DFT results

## Cu₃AsSe₄ (I4̄2m, #121), calcium substitutional on copper (CaCu) (site 1 of 2), 1-in-12 replacement
PBEsol results
electronic density of states near the Fermi level (within about 0.4 eV): 0.390 states/eV per atom

## FeAl6 (Cmcm), Si substituting for Al (site 1 of 3), 1 in 24
PBEsol results
electronic density of states near the Fermi level (within about 0.4 eV): 0.337 states/eV per atom

## HoMn₂Si₂ (I4/mmm, #139), germanium substitutional on silicon (GeSi), 25% Ge doping
LDA+U results
electronic density of states near the Fermi level (within about 0.4 eV): 0.705 states/eV per atom
spin polarization ratio near the Fermi energy: -1.56 %
total magnetic moment per cell: 14.35 Bohr magnetons
max. atomic spin moment m_s: 3.938 Bohr magnetons

## IrCuAl₂ (Cmme, #67), neutral copper antisite on the aluminum site (CuAl) (14-fold site), 32-atom supercell
r2SCAN+SOC results
electronic density of states near the Fermi level (within about 0.4 eV): 0.183 states/eV per atom

## Ca₂Rh₄AlSi₃ (C222, #21), arsenic substitutional on silicon (AsSi) (4-fold site), 1-in-9 replacement
HSE12s results
electronic density of states near the Fermi level (within about 0.4 eV): 0.325 states/eV per atom

## FePtNi₂ (P4/mmm, #123)
r²SCAN results
electronic density of states near the Fermi level (within about 0.4 eV): 0.606 states/eV per atom
spin polarization ratio near the Fermi energy: -60.37 %
max. atomic spin moment m_s: 3.375 Bohr magnetons

## Y₂IrNiAl (Imm2, #44), palladium substitutional on iridium (PdIr), 25% Pd doping
OFR2 results
electronic density of states near the Fermi level (within about 0.4 eV): 0.750 states/eV per atom

## CsGaP (Immm, #71)
PBEsol results
electronic density of states near the Fermi level (within about 0.4 eV): 0.226 states/eV per atom

## Co₃CuS₈ (R3̄, #148)
rev-vdW-DF2 results
electronic density of states near the Fermi level (within about 0.4 eV): 0.592 states/eV per atom

## Hf3Ge2 (P4/mbm)
SOGGA results
electronic density of states near the Fermi level (within about 0.4 eV): 0.644 states/eV per atom

## Ca3Y (P4/nmm)
r²SCAN results
electronic density of states near the Fermi level (within about 0.4 eV): 1.170 states/eV per atom

## Ti₇MoC₄ (R3m, #160), neutral native titanium interstitial (Tiᵢ), 24-atom supercell
PBEsol results
electronic density of states near the Fermi level (within about 0.4 eV): 0.619 states/eV per atom

## Sr₉CaSi₆ (C2/m, #12), neutral vacant strontium site (VSr) (site 2 of 3), 32-atom supercell
r²SCAN results
electronic density of states near the Fermi level (within about 0.4 eV): 0.572 states/eV per atom

## La₈Ga₆AlTl (Fmm2, #42)
vdW-DF-cx results
electronic density of states near the Fermi level (within about 0.4 eV): 1.121 states/eV per atom

## Ba₂RuIrGa₆ (Fm3̄m, #225), tin substitutional on gallium (SnGa), 1-in-24 replacement
PBEsol results
electronic density of states near the Fermi level (within about 0.4 eV): 0.380 states/eV per atom

## Sc8C5 (C2/m), neutral Sc vacancy (site 3 of 3), 26-atom cell
HSE06 results
electronic density of states near the Fermi level (within about 0.4 eV): 0.226 states/eV per atom

## Sr2Ni2SnSi3 (Cm)
r²SCAN results
electronic density of states near the Fermi level (within about 0.4 eV): 0.418 states/eV per atom
Hill shear modulus: 45.80 GPa
VRH-averaged elastic modulus E: 115.6 GPa
frequency of the highest optical mode at Γ in the computed cell: 366.4 cm^-1
ΔH_mix relative to SrNiSi₂ (Cmcm) and SrNiSn₂ (Cmcm): 26.22 meV/atom
ν_VRH: 0.262

## BaBi₃ (Pm3̄m, #221), antimony substitutional on bismuth (SbBi), 1-in-24 replacement
rev-vdW-DF2 results
remark: doubtful
electronic density of states near the Fermi level (within about 0.4 eV): 0.580 states/eV per atom

## β1-Cu₃Al, rhodium substitutional on copper (RhCu) (next to 8 Cu), 1-in-24 replacement
LDA results
electronic density of states near the Fermi level (within about 0.4 eV): 0.263 states/eV per atom

## CuRh2O4 (Fd-3m)
r²SCAN results
remark: doubtful: the cell's symmetry or starting geometry may have kept it from a lower structure
electronic density of states near the Fermi level (within about 0.4 eV): 0.685 states/eV per atom
spin polarization ratio near the Fermi energy: -45.90 %

## Pt₅S₃Se₆Te (P3m1, #156), neutral lithium interstitial (Liᵢ), 45-atom supercell
r2SCAN+D3(BJ) results
electronic density of states near the Fermi level (within about 0.4 eV): 0.277 states/eV per atom

## B11 TiAg
SCAN results
electronic density of states near the Fermi level (within about 0.4 eV): 0.518 states/eV per atom

## Ta2Mo2S5Se3 (P3m1), Sc substituting for Ta (next to 3 S and 3 Se), 1 in 6
rVV10 results
electronic density of states near the Fermi level (within about 0.4 eV): 0.347 states/eV per atom

## Nb₂Ru₃Al (P4/mmm, #123), neutral niobium antisite on the ruthenium site (NbRu) (8-fold site), 24-atom supercell
r²SCAN results
electronic density of states near the Fermi level (within about 0.4 eV): 0.450 states/eV per atom